We ran PBE on a (100) slab of D022 niobium trialuminide (7.6 Å slab) and found that its electronic DOS in a window of about ±0.2 eV centered on the Fermi energy is 0.597 states/eV per atom.